Calculated properties

* tetragonal Au3WTi4 (space group P4/mmm): r2SCAN colour CIELAB (L*) 79, colour CIELAB (a*) -1, colour CIELAB (b*) 7, colour CIELAB (C*) 7
* monoclinic Zn4Pd2Ba3 (space group C2/m): r2SCAN colour CIELAB (L*) 80, colour CIELAB (a*) -1, colour CIELAB (b*) 9, colour CIELAB (C*) 9
* Sc4MgCuGa2 (space group R-3m): r2SCAN colour CIELAB (L*) 77, colour CIELAB (a*) 1, colour CIELAB (b*) 1, colour CIELAB (C*) 1
* Mg3InGa2 (space group P4/mmm): r2SCAN colour CIELAB (L*) 88, colour CIELAB (a*) -1, colour CIELAB (b*) -6, colour CIELAB (C*) 6
* tetragonal AuRhHf4 (space group P4/mmm): r2SCAN colour CIELAB (L*) 78, colour CIELAB (a*) 0.00, colour CIELAB (b*) 3, colour CIELAB (C*) 3
* orthorhombic Au4AgPt (space group Cmmm): r2SCAN colour CIELAB (L*) 82, colour CIELAB (a*) 1, colour CIELAB (b*) 5, colour CIELAB (C*) 5
* orthorhombic PbZr3O (space group Cmcm): r2SCAN colour CIELAB (L*) 76, colour CIELAB (a*) -1, colour CIELAB (b*) 4, colour CIELAB (C*) 4
* HfGeSi (space group Cmcm): r2SCAN colour CIELAB (L*) 77, colour CIELAB (a*) 3, colour CIELAB (b*) 0.00, colour CIELAB (C*) 3
* YPd6Ge4 (space group P-6m2): r2SCAN colour CIELAB (L*) 78, colour CIELAB (a*) -5, colour CIELAB (b*) 3, colour CIELAB (C*) 6
* tetragonal NiTi2Hf (space group P4/mmm): r2SCAN colour CIELAB (L*) 79, colour CIELAB (a*) 4, colour CIELAB (b*) 8, colour CIELAB (C*) 9
* orthorhombic Sc4As3Se (space group Cmmm): r2SCAN colour CIELAB (L*) 67, colour CIELAB (a*) -1, colour CIELAB (b*) -3, colour CIELAB (C*) 4
* PdCuAg2 (space group Pmma): r2SCAN colour CIELAB (L*) 83, colour CIELAB (a*) 0.00, colour CIELAB (b*) 5, colour CIELAB (C*) 5